Computed values

PBE gives the FeB-type titanium monosilicide(100) surface (Pnma, No. 62) (6.5 Å film) a work function φ of 2.94 eV.
LDA gives the 1T-palladium ditelluride(101̄0) surface (10.6 Å film) a work function φ of 5.01 eV.
WC predicts that the monoclinic AgIn(100) surface (C2/m, No. 12) (7.2 Å film) has a work function φ of 4.26 eV.
PBEsol predicts that the orthorhombic TiTaSi₄(010) surface (Amm2, No. 38) (7.1 Å film) has a work function φ of 4.71 eV.
PBEsol gives the monoclinic TiMoPt₂Ni₂(010) surface (Cm, No. 8) (8.2 Å film) a work function φ of 4.47 eV.
r²SCAN+rVV10 gives the rhombohedral AuAgAl(112̄0) surface (R3m, No. 160) (7.4 Å film) a work function φ of 4.53 eV.
PBEsol gives the orthorhombic Sc₃CoC₄(100) surface (Immm, No. 71) (6.8 Å film) a work function φ of 3.62 eV.
LDA gives the (110) surface of FeCoNi2 (Pmmm) (4.0 Å film) a work function φ of 5.11 eV.
RPBE predicts that the monoclinic PdTeSe(010) surface (C2/m, No. 12) (4.0 Å film) has a work function φ of 4.28 eV.
PBEsol gives the tetragonal TiMoN(110) surface (I4₁md, No. 109) (4.4 Å film) a work function φ of 3.71 eV.
PBE gives the (100) surface of TaMoN (P4/nmm) (6.2 Å film) a work function φ of 3.83 eV.
rev-vdW-DF2 predicts that an ultrathin sheet of monoclinic WMo₃SeTe₇ (Pm, No. 6) (1 layer) has a work function φ of 4.42 eV.
r2SCAN predicts that the (100) surface of Pd2GeSi (Pmn21) (3.5 Å film) has a work function φ of 4.80 eV.
r²SCAN+rVV10 gives the monoclinic NiCu₄(001) surface (C2/m, No. 12) (10.9 Å film) a work function φ of 4.51 eV.
LDA predicts that the tetragonal ZrGa₃(100) surface (I4/mmm, No. 139) (7.8 Å film) has a work function φ of 4.19 eV.
PBEsol gives an ultrathin sheet of Hf₂Zr₂Te₄Se₃S a work function φ of 5.10 eV.
PBEsol predicts that the tetragonal Nb₃Ga₂(100) surface (P4/mbm, No. 127) (10.4 Å film) has a work function φ of 4.31 eV.
PBE gives the (10-10) surface of ZnGeN2 (R-3m) (4.3 Å film) a work function φ of 5.12 eV.
RPBE predicts that the (110) surface of B2 PdAl (Pm-3m) (4.4 Å film) has a work function φ of 4.66 eV.
PBE predicts that the tetragonal Fe₂Co₃(001) surface (I4/mmm, No. 139) (7.1 Å film) has a work function φ of 4.03 eV.
PBEsol predicts that the trigonal Nb₂CN(112̄0) surface (P3m1, No. 156) (4.9 Å film) has a work function φ of 3.98 eV.
HSE06 gives the zinc-blende boron monoarsenide(110) surface (5.1 Å film) a work function φ of 5.90 eV.
WC predicts that the FeSi-type RuGe(001) surface (4.8 Å film) has a work function φ of 4.78 eV.
PBEsol gives the monoclinic PdSeS(001) surface (P2₁/c, No. 14) (8.5 Å film) a work function φ of 4.86 eV.